Calculated properties

[r2SCAN molecular dynamics] bare Cu(110), recoil ejection of Cu from the surface, kick 50° from the outward normal at a random open azimuth to the Cu atom, which has 7 Cu-Cu bonds to the surface and is outermost, 0.72 nm² cell at 0 K, one trajectory after a recoil of 10.89 eV (remark: may be off, as the trajectory didn't conserve energy well): restoring force F acting on the recoiling Cu atom at 13.96 fs = 0.51 eV/Å, restoring force F acting on the recoiling Cu atom at 28.53 fs = 1.20 eV/Å, restoring force F acting on the recoiling Cu atom at 43.4 fs = 1.37 eV/Å, restoring force F acting on the recoiling Cu atom at 60.38 fs = 1.26 eV/Å, restoring force F acting on the recoiling Cu atom at 79.55 fs = 1.65 eV/Å, restoring force F acting on the recoiling Cu atom at 103.18 fs = 1.36 eV/Å